Simulation summary

Nb single atom on a free-standing 1H-MoSe₂ monolayer with a single O-for-Se substitution in the top Se layer was studied in HSE06+rVV10 on r2SCAN+rVV10 geometries (remark: not checked against measurements; a trap on the path costs more to leave; from below, a trap on the path costs more to leave; the highest hop lies on one face, not in the crossing; assumes that the spin changes freely), where its barrier to pass through the sheet from where it lands (from above) equals 1.24 eV and its barrier to pass through the sheet from where it lands (from below) equals 0.43 eV.
Sr single atom on freestanding 1H-MoS₂ (monolayer) with a 21.8° tilt grain boundary of 5-7 dislocation cores and S-S bonds was studied in HSE06+rVV10 on r2SCAN+rVV10 geometries (remark: not checked against measurements), where its barrier to pass through the sheet from where it lands equals 4.44 eV.